ordered PdGe₀.₅Si₀.₅ (space group No. 99); r²SCAN; lattice parameter a 3.449 angstrom; c-axis length 5.045 angstrom; D_calc 8.678 g/cc; average nearest-neighbor distance ⟨dNN⟩ 2.495 angstrom; shortest bond length from Ge to its first coordination sphere 2.486 angstrom; maximum first-shell Ge–neighbour separation r_max 2.601 angstrom
Li₂ScTa (space group No. 25), under uniaxial strain of +1.5% in the [100] direction; LDA; maximum first-shell Ta–neighbour separation r_max 3.083 angstrom; mean lateral strain ε_lat -0.459 %
LaLuAl₂O₆ (space group No. 121); LDA; lattice parameter a 5.199 angstrom; c-axis length 7.477 angstrom; D_calc 7.622 g/cc; average nearest-neighbor distance ⟨dNN⟩ 1.974 angstrom
cesium strontium chloride (space group No. 8), under uniaxial strain of -0.75% in the [100] direction; PET-OMAD-S+D3(BJ) (machine-learned potential) (remark: doubtful); cell volume per atom 33.9 Å³/atom